DFT results

According to HSE06, orthorhombic Ti3Sn2O10 in No. 35 has a birefringence at 193 nm from the HSE06 band structure of 0.099 and a 193 nm refractive index calculated with the HSE06 hybrid functional of 2.01. At the HSE06 level, K2PdF5 in P4/mmm shows a birefringence at 193 nm from the HSE06 band structure of 1.017 and a 193 nm refractive index calculated with the HSE06 hybrid functional of 2.02.